With LDA, we obtain for MgCoO2 (Pmmm) (-2% biaxial strain in the (100) plane) a net magnetization of 0.00 μB per atom.

With PBE+U, we obtain for Al2 Bi1 Mn1 O6 (R3) a net magnetization of 0.40 μB per atom.

With PBE, we obtain for Cu3 Mg1 O4 (P$\bar{4}$3m) a net magnetization of 0.33 μB per atom.

With PBE, we obtain for CaMg4Co (Cmmm) a net magnetization of 0.08 μB per atom.

Calculations on Cr1 F5 Ni1 (C2/c) with r²SCAN yield a net magnetization of 0.71 μB per atom.

With PBE, we obtain for Fe2 Mn1 Ni9 (P4/mmm) ((110)-plane biaxial strain: +3%) a net magnetization of 1.20 μB per atom.

With LDA, we obtain for NiO (R-3m) a net magnetization of 0.00 μB per atom.

Calculations on Cl6 La1 Pr1 (P$\bar{6}$) ((0001)-plane biaxial strain: +2.4%) with r²SCAN yield a net magnetization of 0.25 μB per atom.

With r²SCAN, we obtain for Ag1 Cl6 Cr1 Cs2 (P$\bar{3}$m1) (uniaxial strain ε = +2% along [11$\bar{2}$0]) a net magnetization of 0.30 μB per atom.

Calculations on Fe3 Pd1 Pt3 (R3) with PBEsol yield a net magnetization of 1.46 μB per atom.

With PBEsol, we obtain for As1 Bi1 Ca1 Mn1 (I4/mmm) (under biaxial strain of +4.5% in the (001) plane, other dimensions fixed) a net magnetization of 0.00 μB per atom.

Calculations on MnCoPd3Cu3 (Pmm2) with PBEsol yield a net magnetization of 0.86 μB per atom.

With PBEsol, we obtain for MnCu3 (Cmmm) (remark: not the ground state) a net magnetization of 0.89 μB per atom.

With LDA, we obtain for Ca1 Co5 Ni5 Zr1 (Cmm2) a net magnetization of 0.68 μB per atom.

Calculations on As2 K1 Mn1 Rb1 (Cmcm) with PBE yield a net magnetization of 0.00 μB per atom.

Calculations on NiAs-type manganese selenide (P6$_{3}$/mmc) ((0001)-plane biaxial strain: +2%) with PBE0 yield a net magnetization of 0.00 μB per atom.

Calculations on pyrophanite (manganese titanate) (uniaxial strain ε = +1% along [0001]) with PBEsol yield a net magnetization of 0.00 μB per atom.

With r²SCAN, we obtain for Mn1 Na2 O4 V1 (C2/m) a net magnetization of 0.75 μB per atom.

With LDA, we obtain for Cu2 Li1 Ni1 (P4/mmm) (with the lattice vectors of NiCu$_{2}$Zn) a net magnetization of 0.00 μB per atom.

Calculations on Ru5 Ti3 (Im$\bar{3}$m) with LDA yield a net magnetization of 0.15 μB per atom.

With PBEsol, we obtain for Ag2 Co1 Sn1 (Pm) a net magnetization of 0.35 μB per atom.

With PBEsol, we obtain for Ni (nickel) a net magnetization of 0.60 μB per atom. Measurements on Ni (Fm-3m) find a saturation moment per atom of 0.61 μB (fcc, 298 K).

With PBEsol, we obtain for clinopyroxene cobalt metagermanate (magnetic ordering: ferromagnetic) a net magnetization of 0.60 μB per atom.

Calculations on Co1 Cr1 O6 Y2 (P$\bar{6}$m2) with r²SCAN yield a net magnetization of 0.69 μB per atom.